{"formula": "Zn4LaCa", "sg": "No. 216", "xc": "PBEsol", "cell volume per atom [Å3/atom]": 19.7}
{"formula": "SnRhTi", "sg": "No. 194", "xc": "PBEsol", "cell volume per atom [Å3/atom]": 16.4}